| formula | symmetry | system | theory | remark | result |
|---|---|---|---|---|---|
| YSi3 | I4/mmm | As-for-Si substitution (As_Si) (site 2 of 2), 1 in 24 | HISS | - | near-Fermi-level density of states (DOS, window half-width ≈ 0.4 eV) 0.291 states/eV per atom |
| ScWCr4 | F-43m | Mo-for-W substitution (Mo_W), 25% Mo | r²SCAN | - | near-Fermi-level density of states (DOS, window half-width ≈ 0.4 eV) 0.649 states/eV per atom |
| Sr2CuO2ClI | I4mm | - | HSE06 | - | near-Fermi-level density of states (DOS, window half-width ≈ 0.4 eV) 0.099 states/eV per atom |
| Hf6CoGa2 | P-62m | Mo-for-Hf substitution (Mo_Hf) (13-fold site), 16.7% Mo | r²SCAN | - | near-Fermi-level density of states (DOS, window half-width ≈ 0.4 eV) 0.896 states/eV per atom |
| rutile-type iridium oxide | - | Ca-for-Ir substitution (Ca_Ir), 1 in 8 | MS2 | - | near-Fermi-level density of states (DOS, window half-width ≈ 0.4 eV) 0.524 states/eV per atom |
| HfZr3CN3 | P4mm | neutral Zr vacancy (next to 4 C and 2 N), 32-atom cell | r2SCAN+SOC | - | near-Fermi-level density of states (DOS, window half-width ≈ 0.4 eV) 0.208 states/eV per atom |
| BaSrRu2O6 | I-42m | Nb-for-Ru substitution (Nb_Ru), 1 in 6 | r2SCAN+D3(BJ) | - | near-Fermi-level density of states (DOS, window half-width ≈ 0.4 eV) 0.272 states/eV per atom; spin polarization ratio near the Fermi energy -79.32 %; total spin magnetic moment of the cell 9.003 μ_B; largest local magnetic moment (spin contribution) 1.169 μ_B |
| Ti5Co | P63/mmc | neutral Co vacancy defect (v_Co), 36-atom cell | PBEsol | doubtful: the average over energy may be far from the value at the Fermi level itself, and can even change the other way | near-Fermi-level density of states (DOS, window half-width ≈ 0.4 eV) 1.276 states/eV per atom |
| Mg4IrCu3 | P4/mmm | - | PBEsol | - | near-Fermi-level density of states (DOS, window half-width ≈ 0.4 eV) 0.375 states/eV per atom |
| CoPt2Si3 | P21/m | - | r²SCAN | - | near-Fermi-level density of states (DOS, window half-width ≈ 0.4 eV) 0.251 states/eV per atom |
| CoZnSb | F-43m | neutral native Sb interstitial (Sb_i), 24-atom cell | r2SCAN+rVV10 | - | near-Fermi-level density of states (DOS, window half-width ≈ 0.4 eV) 0.553 states/eV per atom |
| Pt12Pd3Ga | P4/mmm | - | r2SCAN+SOC | - | near-Fermi-level density of states (DOS, window half-width ≈ 0.4 eV) 1.138 states/eV per atom |
| V11Ir | C2/m | - | SOGGA | - | near-Fermi-level density of states (DOS, window half-width ≈ 0.4 eV) 1.259 states/eV per atom |
| TiTaNb2Co8 | P-4m2 | - | BEEF-vdW | - | near-Fermi-level density of states (DOS, window half-width ≈ 0.4 eV) 1.580 states/eV per atom; spin polarization ratio near the Fermi energy -12.45 %; largest local magnetic moment (spin contribution) 0.503 μ_B |
| titanium monosulfide (TiS) | P-6m2 | Mn-for-Ti substitution (Mn_Ti), 1 in 18 | SOGGA | - | near-Fermi-level density of states (DOS, window half-width ≈ 0.4 eV) 0.383 states/eV per atom; spin polarization ratio near the Fermi energy 13.25 %; total spin magnetic moment of the cell 2.747 μ_B; largest local magnetic moment (spin contribution) 3.224 μ_B |
| Hf2CuGa | Fm-3m | - | AM05 | - | near-Fermi-level density of states (DOS, window half-width ≈ 0.4 eV) 0.503 states/eV per atom |